First-principles data

formula & symmetry & system & theory & remark & result \\
\hline
tetragonal Al$_3$Ti & I4/mmm, No. 139 & freestanding 1.83-nm-thick (112)-oriented thin film, D022 structure, 8 atomic layers & PBEsol on rescaled r2SCAN geometries & not checked against measurements & E − E$_{bulk}$ per atom at 0 K 0.179 eV/atom; excess energy per unit nominal surface area at 0 K 1.68 J/m^2 \\
trigonal Pt$_2$Al$_3$ & P$\bar{3}$m1, No. 164 & freestanding 1.9-nm-thick (10$\bar{1}$0)-oriented thin film, 16 atomic layers, both faces Al-terminated & PBEsol on rescaled r2SCAN geometries & not checked against measurements & per-atom excess energy E$_{exc}$ vs. bulk (0 K, extra atoms vs. Al metal) 0.149 eV/atom; 0 K surface excess energy per nominal area with a metallic Al reservoir for off-stoichiometric atoms 1.42 J/m^2 \\
hexagonal TaSi$_2$ & P6$_2$22, No. 180 & freestanding 0.78-nm-thick (10$\bar{1}$0)-oriented thin film, 11 atomic layers, both faces Si-terminated and cut 0.66 Å above the next Si layer & r²SCAN & not checked against measurements & formation energy per atom relative to the bulk compound at 0 K (chemical potential of excess atoms taken from silicon in the diamond structure) 0.476 eV/atom; 0 K surface excess energy per nominal area with a diamond-cubic silicon reservoir for off-stoichiometric atoms 2.07 J/m^2 \\
tetragonal Mo$_2$N & I4$_1$/amd, No. 141 & freestanding 0.85-nm-thick (100)-oriented thin film, 4 atomic layers & r²SCAN & not checked against measurements & E − E$_{bulk}$ per atom at 0 K 0.346 eV/atom; excess energy per unit nominal surface area at 0 K 1.97 J/m^2 \\
cubic OsAl & Pm$\bar{3}$m, No. 221 & suspended 0.57 nm diameter [110]-oriented nanowire, 8 atoms per repeat, as Al4Os4 & RPBE on rescaled r2SCAN geometries & not checked against measurements; partly reconstructed from the ideal cut & E − E$_{bulk}$ per atom at 0 K 1.408 eV/atom; excess energy per unit nominal surface area at 0 K 2.33 J/m^2 \\
cubic HfN & Fm$\bar{3}$m, No. 225 & freestanding 0.39-nm-thick (111)-oriented thin film, 3 atomic layers, both faces Hf-terminated & PBEsol on rescaled r2SCAN geometries & not checked against measurements & per-atom excess energy E$_{exc}$ vs. bulk (0 K, extra atoms vs. Hf metal) 0.756 eV/atom; 0 K surface excess energy per nominal area with a metallic Hf reservoir for off-stoichiometric atoms 2.09 J/m^2 \\
orthorhombic PtSi & Pnma, No. 62 & suspended 1.35 nm diameter [010]-oriented nanowire, 34 atoms per repeat, as Pt17Si17 & PBEsol on rescaled r2SCAN geometries & not checked against measurements & E − E$_{bulk}$ per atom at 0 K 0.523 eV/atom; excess energy per unit nominal surface area at 0 K 1.88 J/m^2 \\
Os2Al3 & I4/mmm & free-standing 1.27 nm thick (101) film, 21 atomic layers, both faces Al-terminated and cut 0.59 Å above the next Al layer & RPBE on rescaled r2SCAN geometries & not checked against measurements & per-atom excess energy E$_{exc}$ vs. bulk (0 K, extra atoms vs. Al metal) 0.216 eV/atom; 0 K surface excess energy per nominal area with a metallic Al reservoir for off-stoichiometric atoms 1.58 J/m^2 \\
tetragonal Al$_3$Hf & I4/mmm, No. 139 & freestanding 2.96-nm-thick (101)-oriented thin film, D022 structure, 33 atomic layers, both faces Al-terminated and cut 0.90 Å above the next Al layer & r²SCAN & not checked against measurements; partly reconstructed from the ideal cut & per-atom excess energy E$_{exc}$ vs. bulk (0 K, extra atoms vs. Al metal) 0.109 eV/atom; 0 K surface excess energy per nominal area with a metallic Al reservoir for off-stoichiometric atoms 1.51 J/m^2 \\
trigonal Ta$_2$N & P$\bar{3}$m1, No. 164 & freestanding 2.45-nm-thick (0001)-oriented thin film, 15 atomic layers, both faces Ta-terminated and cut 1.26 Å above the next N layer & RPBE on rescaled r2SCAN geometries & not checked against measurements & E − E$_{bulk}$ per atom at 0 K 0.193 eV/atom; excess energy per unit nominal surface area at 0 K 2.78 J/m^2 \\
hexagonal Pd$_2$Si & P$\bar{6}$2m, No. 189 & freestanding 1.68-nm-thick (10$\bar{1}$0)-oriented thin film, 21 atomic layers, both faces Pd-terminated and cut 0.34 Å above the next Si layer & r²SCAN & not checked against measurements & E − E$_{bulk}$ per atom at 0 K 0.162 eV/atom; excess energy per unit nominal surface area at 0 K 1.54 J/m^2 \\